Simulation summary

Formula; Symmetry; System; Theory; Calculated band gap E_g [eV]
Ti6GaAlC2; P4/mmm; on the lattice of Sc6GaAlC2; PBEsol; 0.00